* orthorhombic Ca2Bi3 (space group Pnna, orthorhombic): r2SCAN+rVV10 3d-projected local density of states at the Fermi level per eV per calcium atom 0.11, 6s-projected local density of states at the Fermi level per eV per bismuth atom 0.025, 6p-projected local density of states at the Fermi level per eV per bismuth atom 0.29